Calculated properties

formula; case; method; remark; nuclear quadrupole coupling constant C_Q of ¹⁷O [MHz]
a-InGaZnO₄ at a low density of 5.24 g/cm³; "O atom (bonded to 2 In and 2 Ga; 3.38 Å from the defect) at interstitial H (charge -1; as a hydroxyl; nearest metals Zn at 2.7 Å, In at 2.7 Å, Ga at 3.0 Å, Ga at 3.1 Å and In at 3.2 Å)"; LAK on r2SCAN geometries; "such values missed their lab check; a learned potential made the glass; metals trap two of the electrons, and in HSE06 such forms are almost never as stable as charge +1; includes a lasting rearrangement of the glass"; 3.09